DFT results

With r²SCAN, we obtain for MnCr$_{2}$HfS$_{6}$ (R3) a formation enthalpy of -1.22 eV atom⁻¹. Calculations on Ba$_{3}$Pa$_{2}$As$_{2}$O$_{5}$ (I4/mmm) with r²SCAN yield a formation enthalpy of -2.85 eV atom⁻¹. With r²SCAN, we obtain for CuCrHfS$_{4}$ (P2) a formation enthalpy of -1.17 eV atom⁻¹. With r2SCAN+rVV10, we obtain for Sc3Te4 (R3m) a formation enthalpy of -1.37 eV atom⁻¹. With r2SCAN+rVV10, we obtain for Ba2USe2S2 (I4/mmm) a formation enthalpy of -2.11 eV atom⁻¹. Calculations on CrNi$_{3}$Pt$_{12}$ (P4/mmm) with r²SCAN yield a formation enthalpy of -0.15 eV atom⁻¹. With r²SCAN, we obtain for TlAc$_{3}$O$_{6}$ (Cmc2$_{1}$) a formation enthalpy of -2.93 eV atom⁻¹. With r2SCAN+rVV10, we obtain for RbCaTaS$_{4}$ (P2$_{1}$/m) a formation enthalpy of -1.63 eV atom⁻¹. Calculations on UAs$_{2}$S$_{6}$ (P4$_{2}$/m) with r2SCAN+rVV10 yield a formation enthalpy of -0.58 eV atom⁻¹. Calculations on Ag$_{4}$Sn$_{3}$Se$_{8}$ (R-3m) with r2SCAN+rVV10 yield a formation enthalpy of -0.29 eV atom⁻¹. Calculations on NaCd$_{2}$PuO$_{6}$ (R3) with r²SCAN yield a formation enthalpy of -1.86 eV atom⁻¹. With r²SCAN, we obtain for Sr$_{2}$BeP$_{2}$ (Cmc2$_{1}$) a formation enthalpy of -1.06 eV atom⁻¹. With r2SCAN+rVV10, we obtain for Ga$_{3}$HfCl$_{7}$ (Cm) a formation enthalpy of -1.42 eV atom⁻¹. With r²SCAN, we obtain for Ti3Zn4Ga2 (C2/m) a formation enthalpy of -0.35 eV atom⁻¹. With r2SCAN+U+rVV10, we obtain for Mn$_{2}$H$_{2}$I$_{7}$ (P1) a formation enthalpy of -0.39 eV atom⁻¹. With r²SCAN, we obtain for Cs2CdU3O12 (R-3m) a formation enthalpy of -2.63 eV atom⁻¹. With r²SCAN, we obtain for Rb$_{4}$U$_{3}$SnO$_{12}$ (Im-3m) a formation enthalpy of -2.79 eV atom⁻¹. Calculations on C$_{9}$H$_{11}$FN$_{6}$O$_{2}$ (P-1) with r2SCAN+rVV10 yield a formation enthalpy of -0.35 eV atom⁻¹. With r²SCAN, we obtain for Au$_{2}$Sn$_{3}$ (P6$_{3}$/mmc) a formation enthalpy of -0.08 eV atom⁻¹. With r²SCAN, we obtain for KHgBe$_{2}$F$_{8}$ (C2/m) a formation enthalpy of -2.64 eV atom⁻¹. With r²SCAN, we obtain for V$_{2}$Pd$_{4}$Au$_{3}$ (C2/m) a formation enthalpy of -0.19 eV atom⁻¹. Calculations on K$_{3}$Ag$_{3}$HgBr$_{8}$ (R-3m) with r2SCAN+rVV10 yield a formation enthalpy of -1.04 eV atom⁻¹. Calculations on VW$_{4}$Mo$_{3}$ (Immm) with r²SCAN yield a formation enthalpy of -0.06 eV atom⁻¹. With r2SCAN+U, we obtain for LiMnGeO$_{4}$ (Imma) a formation enthalpy of -2.09 eV atom⁻¹.